Simulation summary

According to r2SCAN, Sc3S4 (Cmmm) has a net magnetization of 0.00 μB/atom.